DFT results

Formula & Space group & System & Theory & Boron acceptor ionization energy [eV] & Ionization energy of the deepest defect level, measured from the nearer band edge [eV] \\
\hline
orthorhombic BeAlGeN$_3$ & Cmc2$_1$ & substitutional B on the Ge site (BGe) & r2SCAN, against HSE06's band edges & 0.88 & 0.88 \\